First-principles data

[DFT-r2SCAN] tetragonal Co₂BaN₂(101) (I4/mcm, #140), 10.0 Å thick film: avg. NN distance r_NN = 1.987 angstrom, slab thickness between the outermost nuclei = 8.269 angstrom, smallest interatomic separation = 1.664 angstrom
[DFT-PBEsol] tetragonal Ga₂In₂Ca(100) (I4/mmm, #139), 4.6 Å thick film: vacuum work function = 4.13 eV